Simulation summary

Zn2Ca3P4 (space group C2/m, No. 12) by r2SCAN => vibrational free energy (50 K) 36 meV/atom, vibrational free energy (100 K) 34 meV/atom, vibrational free energy (200 K) 18 meV/atom, vibrational free energy (298 K) -8 meV/atom, vibrational free energy (600 K) -129 meV/atom, vibrational free energy (1000 K) -349 meV/atom
Tb2GeB2O8 (space group Pbcn, No. 60) by r2SCAN => vibrational free energy (50 K) 92 meV/atom, vibrational free energy (100 K) 91 meV/atom, vibrational free energy (200 K) 84 meV/atom, vibrational free energy (298 K) 71 meV/atom, vibrational free energy (600 K) 1 meV/atom, vibrational free energy (1000 K) -143 meV/atom
BaSbBr (space group P21/m, No. 11) by r²SCAN+rVV10 => vibrational free energy (50 K) 16 meV/atom, vibrational free energy (100 K) 8 meV/atom, vibrational free energy (200 K) -22 meV/atom, vibrational free energy (298 K) -65 meV/atom, vibrational free energy (600 K) -240 meV/atom, vibrational free energy (1000 K) -533 meV/atom
Bi7O5F11 (space group C2, No. 5) by r2SCAN => vibrational free energy (50 K) 42 meV/atom, vibrational free energy (100 K) 38 meV/atom, vibrational free energy (200 K) 21 meV/atom, vibrational free energy (298 K) -6 meV/atom, vibrational free energy (600 K) -128 meV/atom, vibrational free energy (1000 K) -348 meV/atom
Ta2La5O12 (space group C2/m, No. 12) by r2SCAN => vibrational free energy (50 K) 55 meV/atom, vibrational free energy (100 K) 53 meV/atom, vibrational free energy (200 K) 41 meV/atom, vibrational free energy (298 K) 22 meV/atom, vibrational free energy (600 K) -77 meV/atom, vibrational free energy (1000 K) -265 meV/atom
Re2Lu (space group P63/mmc, No. 194) by r2SCAN => vibrational free energy (50 K) 24 meV/atom, vibrational free energy (100 K) 19 meV/atom, vibrational free energy (200 K) -4 meV/atom, vibrational free energy (298 K) -38 meV/atom, vibrational free energy (600 K) -187 meV/atom, vibrational free energy (1000 K) -445 meV/atom
VCr2S4 (space group C2/m, No. 12) by r2SCAN => vibrational free energy (50 K) 47 meV/atom, vibrational free energy (100 K) 45 meV/atom, vibrational free energy (200 K) 35 meV/atom, vibrational free energy (298 K) 15 meV/atom, vibrational free energy (600 K) -86 meV/atom, vibrational free energy (1000 K) -279 meV/atom
AuAsS (space group Pca21, No. 29) by r²SCAN+rVV10 => vibrational free energy (50 K) 33 meV/atom, vibrational free energy (100 K) 28 meV/atom, vibrational free energy (200 K) 8 meV/atom, vibrational free energy (298 K) -23 meV/atom, vibrational free energy (600 K) -159 meV/atom, vibrational free energy (1000 K) -399 meV/atom
Ba2Cu(AsO4)2 (space group C2/m) by r2SCAN => vibrational free energy (50 K) 65 meV/atom, vibrational free energy (100 K) 62 meV/atom, vibrational free energy (200 K) 49 meV/atom, vibrational free energy (298 K) 28 meV/atom, vibrational free energy (600 K) -71 meV/atom, vibrational free energy (1000 K) -258 meV/atom
Sr4NaB3N6 (space group Im-3m, No. 229) by r2SCAN => vibrational free energy (50 K) 79 meV/atom, vibrational free energy (100 K) 77 meV/atom, vibrational free energy (200 K) 66 meV/atom, vibrational free energy (298 K) 46 meV/atom, vibrational free energy (600 K) -47 meV/atom, vibrational free energy (1000 K) -225 meV/atom
NbSiO4 (space group I41/amd, No. 141) by r2SCAN => vibrational free energy (50 K) 90 meV/atom, vibrational free energy (100 K) 89 meV/atom, vibrational free energy (200 K) 83 meV/atom, vibrational free energy (298 K) 72 meV/atom, vibrational free energy (600 K) 5 meV/atom, vibrational free energy (1000 K) -136 meV/atom
Mg2TiO4 (space group P4122) by r2SCAN => vibrational free energy (50 K) 75 meV/atom, vibrational free energy (100 K) 74 meV/atom, vibrational free energy (200 K) 69 meV/atom, vibrational free energy (298 K) 57 meV/atom, vibrational free energy (600 K) -13 meV/atom, vibrational free energy (1000 K) -161 meV/atom
GaSm3O6 (space group Cmc21, No. 36) by r2SCAN => vibrational free energy (50 K) 59 meV/atom, vibrational free energy (100 K) 57 meV/atom, vibrational free energy (200 K) 46 meV/atom, vibrational free energy (298 K) 28 meV/atom, vibrational free energy (600 K) -67 meV/atom, vibrational free energy (1000 K) -249 meV/atom
InAgTeSe (space group I212121, No. 24) by r²SCAN+rVV10 => vibrational free energy (50 K) 18 meV/atom, vibrational free energy (100 K) 10 meV/atom, vibrational free energy (200 K) -21 meV/atom, vibrational free energy (298 K) -64 meV/atom, vibrational free energy (600 K) -238 meV/atom, vibrational free energy (1000 K) -530 meV/atom
Ba2P2TeO9 (space group P-1) by r2SCAN => vibrational free energy (50 K) 78 meV/atom, vibrational free energy (100 K) 75 meV/atom, vibrational free energy (200 K) 64 meV/atom, vibrational free energy (298 K) 45 meV/atom, vibrational free energy (600 K) -45 meV/atom, vibrational free energy (1000 K) -218 meV/atom
GaMnCu2S4 (space group I-42m, No. 121) by r2SCAN => vibrational free energy (50 K) 38 meV/atom, vibrational free energy (100 K) 35 meV/atom, vibrational free energy (200 K) 19 meV/atom, vibrational free energy (298 K) -8 meV/atom, vibrational free energy (600 K) -130 meV/atom, vibrational free energy (1000 K) -351 meV/atom
Rb2CuAuBr6 (space group I4/mmm) by r²SCAN+rVV10 => vibrational free energy (50 K) 14 meV/atom, vibrational free energy (100 K) 3 meV/atom, vibrational free energy (200 K) -34 meV/atom, vibrational free energy (298 K) -82 meV/atom, vibrational free energy (600 K) -275 meV/atom, vibrational free energy (1000 K) -590 meV/atom
MgCl2·2H2O (space group C2/m, No. 12) by r²SCAN+rVV10 => vibrational free energy (50 K) 163 meV/atom, vibrational free energy (100 K) 161 meV/atom, vibrational free energy (200 K) 151 meV/atom, vibrational free energy (298 K) 135 meV/atom, vibrational free energy (600 K) 55 meV/atom, vibrational free energy (1000 K) -96 meV/atom
B2 RhMg by r2SCAN => vibrational free energy (50 K) 38 meV/atom, vibrational free energy (100 K) 35 meV/atom, vibrational free energy (200 K) 19 meV/atom, vibrational free energy (298 K) -7 meV/atom, vibrational free energy (600 K) -127 meV/atom, vibrational free energy (1000 K) -346 meV/atom
NaMnF3 (sodium manganese trifluoride) (space group Pnma, No. 62) by r²SCAN+U => vibrational free energy (50 K) 42 meV/atom, vibrational free energy (100 K) 39 meV/atom, vibrational free energy (200 K) 25 meV/atom, vibrational free energy (298 K) 0.0 meV/atom, vibrational free energy (600 K) -115 meV/atom, vibrational free energy (1000 K) -325 meV/atom
paolovite (SnPd2) by r2SCAN => vibrational free energy (50 K) 21 meV/atom, vibrational free energy (100 K) 15 meV/atom, vibrational free energy (200 K) -11 meV/atom, vibrational free energy (298 K) -48 meV/atom, vibrational free energy (600 K) -207 meV/atom, vibrational free energy (1000 K) -478 meV/atom
ZnTeO3 (space group Pbca) by r2SCAN => vibrational free energy (50 K) 60 meV/atom, vibrational free energy (100 K) 57 meV/atom, vibrational free energy (200 K) 45 meV/atom, vibrational free energy (298 K) 24 meV/atom, vibrational free energy (600 K) -77 meV/atom, vibrational free energy (1000 K) -266 meV/atom
Ga2SrSe2S2 (space group Cccm, No. 66) by r²SCAN+rVV10 => vibrational free energy (50 K) 33 meV/atom, vibrational free energy (100 K) 28 meV/atom, vibrational free energy (200 K) 9 meV/atom, vibrational free energy (298 K) -21 meV/atom, vibrational free energy (600 K) -156 meV/atom, vibrational free energy (1000 K) -394 meV/atom
RhYCa3O6 (space group R-3c, No. 167) by r2SCAN => vibrational free energy (50 K) 58 meV/atom, vibrational free energy (100 K) 57 meV/atom, vibrational free energy (200 K) 47 meV/atom, vibrational free energy (298 K) 30 meV/atom, vibrational free energy (600 K) -61 meV/atom, vibrational free energy (1000 K) -239 meV/atom
Pt3Ge2 (space group Pnma) by r2SCAN => vibrational free energy (50 K) 23 meV/atom, vibrational free energy (100 K) 17 meV/atom, vibrational free energy (200 K) -8 meV/atom, vibrational free energy (298 K) -45 meV/atom, vibrational free energy (600 K) -202 meV/atom, vibrational free energy (1000 K) -469 meV/atom
AlBiTeO6 (space group P-31c, No. 163) by r2SCAN => vibrational free energy (50 K) 73 meV/atom, vibrational free energy (100 K) 72 meV/atom, vibrational free energy (200 K) 63 meV/atom, vibrational free energy (298 K) 48 meV/atom, vibrational free energy (600 K) -33 meV/atom, vibrational free energy (1000 K) -195 meV/atom
SmZrF7 (space group P21) by r2SCAN => vibrational free energy (50 K) 47 meV/atom, vibrational free energy (100 K) 44 meV/atom, vibrational free energy (200 K) 30 meV/atom, vibrational free energy (298 K) 6 meV/atom, vibrational free energy (600 K) -106 meV/atom, vibrational free energy (1000 K) -312 meV/atom
Rh3La (space group R-3m, No. 166) by r2SCAN => vibrational free energy (50 K) 23 meV/atom, vibrational free energy (100 K) 17 meV/atom, vibrational free energy (200 K) -7 meV/atom, vibrational free energy (298 K) -44 meV/atom, vibrational free energy (600 K) -198 meV/atom, vibrational free energy (1000 K) -463 meV/atom
SmPO4 (samarium phosphate) (space group P21/c, No. 14) by r2SCAN => vibrational free energy (50 K) 88 meV/atom, vibrational free energy (100 K) 86 meV/atom, vibrational free energy (200 K) 78 meV/atom, vibrational free energy (298 K) 63 meV/atom, vibrational free energy (600 K) -14 meV/atom, vibrational free energy (1000 K) -168 meV/atom
G-phase Ni16Mn6Si7 by r2SCAN => vibrational free energy (50 K) 43 meV/atom, vibrational free energy (100 K) 41 meV/atom, vibrational free energy (200 K) 28 meV/atom, vibrational free energy (298 K) 6 meV/atom, vibrational free energy (600 K) -104 meV/atom, vibrational free energy (1000 K) -308 meV/atom
K2SbB3O8 (space group P21/c, No. 14) by r2SCAN => vibrational free energy (50 K) 97 meV/atom, vibrational free energy (100 K) 96 meV/atom, vibrational free energy (200 K) 88 meV/atom, vibrational free energy (298 K) 74 meV/atom, vibrational free energy (600 K) 1 meV/atom, vibrational free energy (1000 K) -146 meV/atom
Ir2BaO6 (space group P-31m, No. 162) by r2SCAN => vibrational free energy (50 K) 64 meV/atom, vibrational free energy (100 K) 61 meV/atom, vibrational free energy (200 K) 49 meV/atom, vibrational free energy (298 K) 29 meV/atom, vibrational free energy (600 K) -67 meV/atom, vibrational free energy (1000 K) -250 meV/atom